Simulation summary

Task: estimate the harmonic transition-state theory on rev-vdW-DF2 result for the reaction Ru(dmpd)2* → Ru(dmpd)* + dmpd* on Ru(0001) (dmpd: 2,4-dimethylpentadienyl) (remark: this method missed its lab check on barriers; the saddle is mainly another motion than the bond's breaking; further bonds break past the saddle).
Answer: log10 of the forward rate constant in s⁻¹ (200 °C) 4.8, log10 of the forward rate constant in s⁻¹ (300 °C) 6.2, log10 of the forward rate constant in s⁻¹ (400 °C) 7.3, log10 of the backward rate constant in s⁻¹ (300 °C, per site at unit coverages) -24.5 and log10 of the reaction probability per collision from the gas (300 °C) -1.6

Q: What does harmonic transition-state theory on optB88-vdW//rev-vdW-DF2 give for CHC(O)O(a) → CC(O)O(a) + H(a) on the Mo(321) facet (remark: the same calculation in rev-vdW-DF2 missed its lab check on barriers)?
A: The log10 of the forward rate constant in s⁻¹ (200 °C) is 9.6, the log10 of the forward rate constant in s⁻¹ (300 °C) is 10.3, the log10 of the forward rate constant in s⁻¹ (400 °C) is 10.8 and the log10 of the backward rate constant in s⁻¹ (300 °C, per site at unit coverages) is 4.4.